With RPBE on rescaled r²SCAN geometries, we obtain for O migration by the interstitial mechanism in TaSi2 (P6222) (remark: not checked against measurements; reaching this path from the most stable site may cost more; by separate channels that join only at a higher energy) a migration barrier for diffusion within the (001) plane (without zero-point energy) of 0.44 eV and a migration barrier for diffusion within the (001) plane (with zero-point energy from r2SCAN) of 0.43 eV.